formula & case & theory & remark & a [Å] & cell parameter b [Å] & unit-cell edge c [Å] \\
\hline
polar orthorhombic (Pca21) HfO$_{2}$ with Sc on 6.25% of the cation sites and compensating vacancies on 1.56% of the O sites & (111) epitaxial film, 0% biaxial strain, alloy modeled by one Hf$_{30}$Sc$_{2}$O$_{63}$ SQS & DFT (r2SCAN) & not checked against measurements & 5.236 & 5.026 & 5.078 \\